DFT results

HSE run on Ir8Li3ZnGe4 (I4/mmm, #139) finished: mean atomic volume = 13 Å³/atom
LDA (VWN) run on B19 TiAu martensite, 10 GPa finished: average DOS within approximately ±0.2 eV of the Fermi level = 1.226 states/eV per atom, average Fermi velocity = 2.697 10⁵ m/s
rev-vdW-DF2 run on CaAt2 (P-3m1), +2% biaxial strain in the (0001) plane finished: theoretical E_g^dir = 2.733 eV
r2SCAN-L run on Pd3Al (Pm-3m, #221) finished: average DOS within approximately ±0.2 eV of the Fermi level = 0.782 states/eV per atom, average Fermi velocity = 3.525 10⁵ m/s